First-principles data

1. IrGaO4 (I41md): BLYP density of states within about 0.4 eV of the Fermi level 0.379 states/eV per atom
2. TaW6 (I4/mmm), (100) surface plane, 6.3 Å thick film: HSE03 (remark: doubtful: it includes the strain energy of another functional's geometry) surface energy 4.33 J/m2